First-principles data

Compound  Case  Functional  Remark  QCC C_Q for Zn-67 [MHz]
low-density amorphous InGaZnO4 (4.75 g/cm³)  Zn atom (bonded to 4 O at 1.90 to 1.98 Å), quenched sample no. 4, free of defects  r2SCAN with semicore states  such values missed their lab check; a learned potential made the glass  -6.1